With HSE06@PBE, we obtain for a two-dimensional crystal of gallium(II) sulfide a calculated bandgap energy of 3.27 eV.